r2SCAN+rVV10 run on SbSe2 (space group Cmc21) finished: shear modulus of elasticity = 16 GPa, Young's modulus (Y) = 40 GPa
r²SCAN run on Ba3NiRuOsO9 (space group P-3m1, #164) finished: largest atom-resolved magnetic moment = 1.73 μB, magnetic polarization J = 0.00 T, energy by which FM order is favored over the best competing order = -66.1 meV per magnetic atom
r²SCAN run on Na2Se (space group P63/mmc), (0001) surface finished: γ_surf = 0.28 J/m²
the Wannier-Mott model (on r2SCAN's masses and permittivity) run on Zn3BeS4 (space group R3m) (remark: by the Wannier-Mott model) finished: Eb (lowest singlet exciton, G0W0 QP levels) = 0.0728 eV
r2SCAN+rVV10 run on SiTe (space group Fm-3m) finished: net magnetic moment μ = 0.00 μB/atom
r²SCAN run on V2SiO5 (space group I41/amd), (102) surface (remark: may be polar) finished: γ_surf = 1.66 J/m²
r²SCAN run on BaRhSn (space group Pnma, #62) finished: V/N = 25.8 Å³/atom
TASK run on Ba2Nb2O7 (space group Cmcm, #63) finished: computed TASK lowest direct band gap minus fundamental band gap = 0.00 eV